Calculated properties

Crystal  Symmetry  Case  Functional  Remark  Result
HfTaGaC  No. 164  -  r²SCAN  -  formation energy -0.73 eV atom⁻¹
Si5C  No. 156  -0.8% isotropic strain within the (0001) plane  PBEsol  -  atomic volume 16.4 Å³ per atom
Ta2MoWS8  No. 1  -  r2SCAN+D3(BJ)  doubtful: the cells may differ in a second way, such as a distortion that only some of them made, so their differences needn't come from the stated change  electronic DOS in a window of about ±0.4 eV centered on the Fermi energy 0.395 states/eV per atom; largest normal-mode wavenumber at the simulation cell's Brillouin-zone center 412.3 cm^-1; mixing enthalpy with respect to Cm TaWS4 and Cm TaMoS4 -1.619 meV/atom
VMn3Sn2C2  No. 156  fixed VMn3Ga2C2 cell  HSE06  -  net spin moment 1.07 μ_B/atom
FeRh2In  No. 166  +1% isotropic strain within the (0001) plane  PBEsol+DMFT  not the ground state  theoretical bandgap 0.00 eV
α-magnesium sulfate  -  -  PBEsol  -  minimum optical phonon frequency ω_min at the Γ point (imaginary modes negative) 99.09 cm^-1
Nb3Zn2In  No. 123  -  MACE-MPA-0 (machine-learned potential)  -  atomic volume 17.3 Å³ per atom
PtTeSe4  C2/m  -  r2SCAN+rVV10  -  formation energy -0.16 eV atom⁻¹
Cd2Zn3Te5  No. 119  -  PET-OMat-S (machine-learned potential)  -  bulk modulus K 39 GPa
RaCd2Bi2  P-3m1  -  HSE06  -  atomic volume 36.1 Å³ per atom
GaVO4  Cmcm  on the lattice of AlVO4  PBEsol+DMFT  -  largest lasting magnetic moment of any d shell in the paramagnetic regime 0.000 Bohr magnetons; maximum instantaneous local moment of a d shell 1.474 Bohr magnetons
Ga4AlP4Sb  Imm2  -1% biaxial strain in the (001) plane  HSE06  -  theoretical Eg (direct) 1.399 eV; strain-induced change in total energy 1.872 meV/atom; average of the two in-plane principal stresses (tension taken as positive) -1.384 GPa
CaZr2SeO8  Cmmm  -  PBEsol  -  hole effective mass (harmonic mean over directions) 2.550 m0; G_Hill 86.02 GPa; polycrystalline Young's modulus (Hill) 222.9 GPa; Poisson's ratio (Voigt–Reuss–Hill average) 0.295; longitudinal wave velocity of the polycrystalline aggregate 7.747 km s⁻¹
Sr3CuAg2As3  R32  at 2 GPa  PET-OMat-S (machine-learned potential)  without LO-TO splitting  ω_max(Γ) 223 cm^-1
Ta6C5  No. 12  -  r²SCAN  -  theoretical density 14.45 g/cm3; avg. NN distance rNN 2.154 Å; lattice constant a 5.445 Å; unit-cell edge length b 9.444 Å; c lattice constant 5.441 Å; cell angle beta (conventional cell) 109.7 °
MnCo3Ni  No. 8  -  MEAM (force field)  -  bulk modulus K 189 GPa